Crystal & System & Method & Remark & Result \\
\hline
anatase TiO2 with 2 Ga for Ti and 2 Sb for Ti in 8 formula units & lowest arrangement found, stress-free, space group P2, the ideal anatase cell's axes a ≤ b & PBEsol on r²SCAN+rVV10 geometries & not checked against measurements & mean Born effective charge of Sb along a 5.71 e; mean Born effective charge of Sb along b 5.71 e; mean Born effective charge of Sb along c 4.80 e; mean Born effective charge of Ti along a 5.30 e; mean Born effective charge of Ti along b 5.30 e; mean Born effective charge of Ti along c 5.26 e \\
(Sc, Sb) co-doped rutile TiO$_2$ with 4 Sc and 4 Sb on Ti sites in 8 formula units & lowest arrangement found, stress-free, space group Cmmm, the ideal rutile cell's axes a ≤ b & PBEsol on r²SCAN+rVV10 geometries & not checked against measurements & mean Born effective charge of Sb along a 4.63 e; mean Born effective charge of Sb along b 4.63 e; mean Born effective charge of Sb along c 5.63 e; mean Born effective charge of Sc along a 4.03 e; mean Born effective charge of Sc along b 4.03 e; mean Born effective charge of Sc along c 4.39 e \\
TiO$_2$ (anatase, 8 f.u.) with Ti partially replaced by 1 Y and 1 Sb & lowest-energy configuration found, zero stress, space group P1, axes of the ideal anatase cell with a ≤ b & PBEsol on r²SCAN+rVV10 geometries & not checked against measurements & mean Born effective charge of Sb along a 6.16 e; mean Born effective charge of Sb along b 5.52 e; mean Born effective charge of Sb along c 5.66 e; mean Born effective charge of O along a -2.85 e; mean Born effective charge of O along b -2.88 e; mean Born effective charge of O along c -2.54 e \\